Q: What does r2SCAN meta-GGA give for a randomly mixed alloy of TiZr (Zr content 25%) (P6_3/mmc)?
A: The mixing energy is 41.8 meV/atom, the interaction parameter is 0.223 eV per shared site, the density is 5.17 g/cm³ and the volume above Vegard's law is 0.6 %.

Q: What does r2SCAN+U give for a random alloy of CaMn0.5Ti0.5O3 (Pnma)?
A: The mixing energy is -4.6 meV/atom, the interaction parameter is -0.091 eV per shared site, the net spin moment is 0.00 μB/atom, the density is 4.31 g/cm³ and the volume above Vegard's law is 0.1 %.

Q: What does r2SCAN meta-GGA give for a randomly mixed alloy of Cu2GeSe1.467S1.533 (Imm2)?
A: The mixing energy is 7.6 meV/atom, the interaction parameter is 0.061 eV per shared site, the density is 5.09 g/cm³ and the volume above Vegard's law is -0.1 %.

Task: estimate the r2SCAN meta-GGA result for a randomly mixed alloy of Ti0.625V0.375O2 (Pbca).
Answer: mixing energy 12.1 meV/atom, interaction parameter 0.155 eV per shared site, net spin moment 0.12 μB/atom, density 4.25 g/cm³ and volume above Vegard's law 0.3 %

Q: What does r2SCAN meta-GGA give for a randomly mixed alloy of CuAl0.633Sc0.367O2 (R-3m)?
A: The mixing energy is 42.0 meV/atom, the interaction parameter is 0.723 eV per shared site, the density is 4.92 g/cm³ and the volume above Vegard's law is 0.1 %.

Task: estimate the r2SCAN meta-GGA result for a randomly mixed alloy of Ba0.65Ca0.35MoO4 (I4_1/a).
Answer: mixing energy 21.3 meV/atom, interaction parameter 0.561 eV per shared site, density 4.73 g/cm³ and volume above Vegard's law 0.3 %

Q: What does r2SCAN meta-GGA give for a randomly mixed alloy of CuB(S0.375Se0.625)2 (I-42d)?
A: The mixing energy is 12.4 meV/atom, the interaction parameter is 0.106 eV per shared site, the density is 5.18 g/cm³ and the volume above Vegard's law is 0.0 %.

Task: estimate the r2SCAN meta-GGA result for a randomly mixed alloy of CaGeSn (Sn content 50%) (Cmcm).
Answer: mixing energy 21.8 meV/atom, interaction parameter 0.174 eV per shared site, density 4.10 g/cm³ and volume above Vegard's law 0.5 %